Simulation summary

According to r2SCAN+rVV10//rev-vdW-DF2, Si2H6* → 2 SiH3* on Cl-precovered Mo(110) (5.3 Cl/nm²) (surface cell area 1.12 nm²) (remark: the same calculation in rev-vdW-DF2 missed its lab check on clean surfaces' barriers; the layer rearranges into a higher form than its reference, and a lower one may exist) has a transition-state energy relative to the separately adsorbed products of 1.29 eV and an ETS relative to the gas-phase reactant of -2.54 eV.